ordered GaAs0.5P0.5 (No. 26) was studied in r2SCAN+rVV10, where its V/N equals 21 Å3/atom. Within r2SCAN+rVV10, Co3HfMgCaNaSi3 (No. 129) is found to have a heat of formation of -0.5 eV/atom. The point defect V(N)^0 in ThCN (No. 12) (in the nitrogen-rich limit) was studied in r2SCAN, where its energy of formation equals 3.5 eV. Ta4Mg9Li10O24 (No. 1) was studied in r2SCAN, where its V/N equals 9 Å3/atom. Within r2SCAN, Sn4Zn3CdN8 (No. 81) is found to have a net spin moment of 0.0 Bohr magnetons per atom. Within r2SCAN, GaHfO3 (P-31m) is found to have a density ρ of 6.54 g/cm3, an E_compound − E_competing phases of 147 meV atom⁻¹ and a cohesive energy of the solid of 6.39 eV/atom. Within r2SCAN+rVV10, VInF3 (No. 221) (remark: or more) is found to have a density of states effective mass of holes mdh of 50.00 m0. Be3ZnCd4S8 (No. 7) was studied in r2SCAN+rVV10, where its bulk modulus equals 76 GPa. Within HSE06, TcSn4Ti14HfO40 (No. 2) is found to have a calculated band gap Eg of 2.7 eV. B1 GaN was studied in LDA, where its bulk modulus equals 250 GPa. Experiment gives it a bulk modulus of 208 GPa (NaCl type, high-pressure phase, equation-of-state fit, high-pressure X-ray diffraction). Sn2SeS (Cm) was studied in optB86b-vdW, where its V/N equals 26 Å3/atom. Within r2SCAN, the (10-17) surface plane of WTa3In3KO12 (No. 166) (remark: perhaps lowered by a distortion) is found to have a surface energy γ of 0.9 J/m2.